Computed values

rhombohedral Zn5HgSSe5 (R3, rhombohedral) was studied in GGA-PBEsol, where its hole mass (harmonic mean over directions) equals 0.222 m_e. Within GGA-PBEsol, triclinic V3Se4 (P-1, triclinic) (uniaxially strained by +1.5% along [001]) is found to have a lattice constant a of 3.315 Å, a lattice constant b of 6.159 Å, a lattice constant c of 6.748 Å, a density of 6.486 g/cm³, a mean distance to the nearest neighbour of 2.456 Å and a shortest distance from V to its first shell of neighbours of 2.412 Å. Within mTASK, tetragonal Na2TlNbO4 (I-42m, tetragonal) (biaxially strained by +1% in the (110) plane) is found to have a mean electron effective mass of 0.76 electron masses. tetragonal Na2MnSiSe4 (P-4, tetragonal) (biaxially strained by +0.5% in the (100) plane) was studied in GGA-PBEsol, where its calculated band gap equals 1.06 eV.